Computed values

| crystal | case | theory | remark | reaction energy (each species adsorbed separately) [eV] |
|---|---|---|---|---|
| the reaction Ti(CH3)F3* → TiF3* + CH3* on Al-terminated γ-TiAl(110) | - | r2SCAN+rVV10//rev-vdW-DF2 | this method puts whole depositions too far uphill; the energy of spin polarization is rev-vdW-DF2's; the slab's lower magnetic state isn't used | 0.84 |
| the reaction Ru(cymene)(chd)* + O* → Ru(cyclo[C(C(CH3)2)CHCHC(CH3)CHCH])(chd)* + OH* on Ru(0001) | chd: 1,3-cyclohexadiene, cymene: p-cymene | r2SCAN+rVV10//rev-vdW-DF2 | this method puts whole depositions too far uphill; a bond is so stretched that an adsorbate may be little more than its pieces | -1.66 |
| HCOOH* → COOH* + H* on Mo(110) precovered with 5.3 Cl/nm² | slab cell with a surface area of 1.12 nm² | optB88-vdW//rev-vdW-DF2 | not checked against measurements; the layer rearranges into a higher form than its reference, and a lower one may exist | -0.45 |
| *CH₃CH(CH₃)CH₃ → *CH₃CH(CH₂)CH₃ + *H on the Al/Sc-terminated Al₃Sc(111) facet | - | r2SCAN+rVV10//rev-vdW-DF2 | not checked against measurements | 0.09 |